Calculated properties

r2SCAN predicts that Bi2BaO6 (P-31m, trigonal) has an E_f of -1.5 eV/atom. r2SCAN gives monoclinic NbAlO4 (C2/m, monoclinic) a ρ of 4.33 g/cm3, a formation energy ΔEcp relative to the most competing phases of -27 meV/atom and a cohesive energy (E_coh) of 6.66 eV/atom.